DFT results

(001) orthorhombic ScIrGa surface (space group Pnma, orthorhombic), 15.0 Å film | PET-OMat-S (machine-learned potential) | specific surface energy 1.66 J m⁻²
hexagonal SrIr$_2$In$_9$ (space group P6/mmm, hexagonal), neutral antisite In on the Ir sublattice, 36-atom cell | N12 | density of states N(E) averaged over approximately E$_F$ ± 0.4 eV 0.369 states/eV per atom
(0001) rhombohedral Pd$_3$AuBi$_6$Sb$_2$ surface (space group R-3, rhombohedral), 7.9 Å film | r²SCAN | average nearest-neighbor distance ⟨d$_{NN}$⟩ 2.862 Å | film thickness measured between the outermost atomic centers 6.230 Å | min. internuclear distance 2.827 Å
(11-20) hexagonal SrGa$_5$ surface (space group P6/mmm, hexagonal), 11.4 Å film | r²SCAN+SOC | E$_{vac}$ − E$_F$ 3.37 eV
pinchite (Hg$_5$O$_4$Cl$_2$), neutral interstitial O, 44-atom cell, from the pure elements | GGA-PBEsol | E$_f$ 1.22 eV
triclinic H$_4$MnPO$_5$F (space group P-1, triclinic), neutral O vacancy defect (site 2 of 5), 24-atom cell | HSE | calculated largest energy gap near the Fermi level 4.712 eV | calculated HOMO-LUMO gap 4.712 eV | net spin magnetisation per cell 10 μB | maximum atom-resolved spin moment 4.409 μB
CuInSi2O6 (space group R3), Sb substituting for Si (site 1 of 2), 1 in 8 | HSE (remark: doubtful: a missing or small moment may come from starting with too little spin, or none) | calculated largest energy gap near the Fermi level 1.099 eV | calculated HOMO-LUMO gap 0.000 eV
(100) tetragonal U$_2$Ni$_2$Sn surface (space group P4/mbm, tetragonal), 6.7 Å film | HSE | density of states N(E) averaged over approximately E$_F$ ± 0.2 eV 0.315 states/eV per atom | spin polarization ratio near the Fermi energy 14.59 % | maximum atom-resolved spin moment 1.545 μB
Ca2Pd6Ga (space group C2/m), (001) surface, 5.9 Å film | PET-MAD-S 1.6 (machine-learned potential) | specific surface energy 1.08 J m⁻²
tetragonal Zr$_3$AgZn$_2$ (space group P4/mmm, tetragonal), Nb incorporated on the Zr sublattice (13-fold site), 1 in 12 | PET-OMat-S (machine-learned potential) | substitution energy E$_{sub}$ 0.66 eV
monoclinic Ni$_2$Cu$_3$Al$_5$ (space group Cm, monoclinic) | HSE | calculated E$_{gap}$ 0.00 eV
monoclinic Sc$_2$Ge$_2$Se$_5$ (space group Cm, monoclinic), neutral Se vacancy defect (site 1 of 5), 36-atom cell | HSE (remark: doubtful) | calculated largest energy gap near the Fermi level 0.606 eV
orthorhombic CsRb$_3$Au$_4$O$_4$ (space group Imm2, orthorhombic) | MACE-MPA-0 (machine-learned potential) | enthalpy of formation -0.93 eV atom⁻¹
(110) orthorhombic Y$_4$CN surface (space group Imma, orthorhombic), 7.5 Å film | r²SCAN+rVV10+SOC (remark: doubtful: it includes the strain energy of another functional's geometry) | specific surface energy 1.11 J m⁻²
(110) tetragonal MoCu surface (space group P4/mmm, tetragonal), 7.2 Å film | optB86b-vdW (remark: doubtful: it includes the strain energy of another functional's geometry) | specific surface energy 2.43 J m⁻²
rhombohedral Os$_4$Si$_3$Ge (space group R3, rhombohedral) | GGA-PBEsol | harmonic mean of the directional hole effective masses 1.036 m_0 | G$_{VRH}$ 81.12 GPa | Young's modulus (Voigt–Reuss–Hill average) 217.3 GPa | maximum zone-centre phonon frequency ω$_{max}$ of the modelled cell 471.0 cm⁻¹ | median ħω of optical transitions 2.614 eV | formation energy referenced to the P213 phases of OsGe and OsSi 9.782 meV per atom